| formula | symmetry | functional | valence-band separation E$_{v1}$ − E$_{v2}$ [eV] |
|---|---|---|---|
| NaYP2O7 | P21 | DFT (r2SCAN) | 0.00 |